First-principles data

trigonal Te (P3121, no. 152), interstitial silver atom by DD-RSH-CAM → closest silver–tellurium distance, charge state +1 2.84 Å